When rhombohedral Fe$_{2}$ILiO$_{6}$ (space group R3) is calculated with DFT (PBEsol), the θ$_{D}$^el is 321.6 K.

When monoclinic ClN$_{2}$Sr$_{2}$ (space group C2/c) is calculated with DFT (PBEsol), the θ$_{D}$^el is 305.6 K.

We ran DFT (PBEsol) on trigonal AgZn$_{2}$ (space group P$\bar{3}$m1) and found that its θ$_{D}$^el is 240.8 K.

We ran MACE-MPA-0 (machine-learned potential) on orthorhombic Co$_{2}$Fe$_{3}$Zr (space group Imm2) and found that its θ$_{D}$^el is 412.6 K.

We ran HSE06 hybrid DFT on tetragonal CdCu$_{2}$O$_{2}$Se$_{2}$Sr$_{2}$ (space group I4/mmm) and found that its θ$_{D}$^el is 296.2 K.

We ran PET-OMat-S (machine-learned potential) on Ga4AlSb4As (space group Imm2) and found that its θ$_{D}$^el is 264.2 K.

We ran GAM on triclinic K$_{2}$SSb$_{2}$Se$_{3}$ (space group P1) and found that its θ$_{D}$^el is 144.5 K.

When rhombohedral In$_{2}$N$_{7}$Sc$_{2}$Y$_{3}$ (space group R3m) is calculated with DFT (PBEsol), the θ$_{D}$^el is 580.8 K.

When trigonal Cd$_{2}$CsP$_{2}$Rb (space group P$\bar{3}$m1) is calculated with DFT (PBEsol), the θ$_{D}$^el is 223.1 K.

We ran MACE-MPA-0+D3(BJ) (machine-learned potential) on tetragonal AlAuS$_{2}$ (space group P4$_{2}$/m) and found that its θ$_{D}$^el is 172.8 K.

We ran DFT (PBEsol) on rhombohedral Cd$_{2}$HgMg$_{2}$Te$_{5}$ (space group R3m) and found that its θ$_{D}$^el is 159.6 K.

When rhombohedral Al$_{2}$As$_{5}$B$_{2}$Ga (space group R3m) is calculated with DFT (PBEsol), the θ$_{D}$^el is 419.1 K.

We ran PET-MAD-S 1.6 (machine-learned potential) on rhombohedral AsO$_{8}$Sr$_{3}$V (space group R3m) and found that its θ$_{D}$^el is 408.9 K.

We ran HSEsol on tetragonal AlAuTa$_{2}$ (space group P4/mmm) and found that its θ$_{D}$^el is 313.3 K.

When orthorhombic NO$_{4}$Rb$_{2}$Tl (space group Imm2) is calculated with DFT (PBEsol), the θ$_{D}$^el is 214.4 K.

We ran DFT (PBEsol) on tetragonal AuLa$_{3}$ (space group P4/mmm) and found that its θ$_{D}$^el is 159.2 K.